DFT results

Compound  Case  Theory  Remark  Surface segregation energy from a substitutional site in bulk MoSi2 to the TaN fracture surface (negative if favorable) [eV]
S on the Si site at the coincidence interface between tetragonal MoSi2(110) and Ta-terminated TaN(0001) in the WC structure  solute coverage 1 atom per 0.71 nm², 4:9 coincidence cell, 0.1° rotation, TaN strained 2.8% and 2.5%  r2SCAN  not checked against measurements; an idealized interface, with no sites tried inside the TaN; the host has moments that may be an artifact; the conductor would break within itself first  -4.84